Computed values

DFT (r2SCAN) run on amorphous InGaZnO4 of low density (4.75 g/cm³), Zn atom (bonded to 4 O; 2.88 Å from the defect) at interstitial H (charge -1; as H on metal; nearest metals Zn at 1.7 Å, In at 2.1 Å, Zn at 2.9 Å, In at 2.9 Å and Ga at 3.3 Å) (remark: not checked against measurements; a learned potential made the glass; usually not the lowest form at this charge; without the cell's charged background, about 0.2 eV higher per unit of positive charge; with the core hole its sign may differ) finished: initial-state Zn 1s core-level binding energy shift relative to the Zn average in the defect-free film = -0.12 eV, change in the atom's initial-state Zn 1s binding energy on introducing the defect = -0.20 eV